First-principles data

* hexagonal CrSi<sub>2</sub>, -1% [11-20] uniaxial strain: SCAN+rVV10 calculated minimum direct band gap 0.853 eV; vs lab value: unstrained CrSi2 (P6222): smallest direct gap 0.67 eV (optical absorption)
* chalcopyrite CuGaS2 (space group I-42d), +1.5% uniaxial strain along [100]: r²SCAN calculated minimum direct band gap 1.234 eV; vs lab value: unstrained CuGaS2 (chalcopyrite, I-42d): band gap 2.4 eV (direct)